- YRe$_2$SiC (No. 63): r2SCAN+rVV10 theoretical density 10.81 g/cm3, decomposition energy ΔE$_d$ (compound minus competing phases) -18 meV per atom, cohesion energy 7.11 eV per atom, electronic density of states at the Fermi level N(E$_F$) 0.42 per eV per atom
- Ta4Nb2Fe7 (R-3m): r2SCAN theoretical density 11.57 g/cm3, decomposition energy ΔE$_d$ (compound minus competing phases) 3 meV per atom, cohesion energy 6.02 eV per atom, electronic density of states at the Fermi level N(E$_F$) 0.79 per eV per atom
- Pr$_2$CuS (No. 63): r2SCAN theoretical density 6.30 g/cm3, decomposition energy ΔE$_d$ (compound minus competing phases) 19 meV per atom, electronic density of states at the Fermi level N(E$_F$) 0.55 per eV per atom
- BeCdSn2As4 (I-4): r2SCAN+rVV10 theoretical density 5.51 g/cm3, decomposition energy ΔE$_d$ (compound minus competing phases) 22 meV per atom, cohesion energy 3.25 eV per atom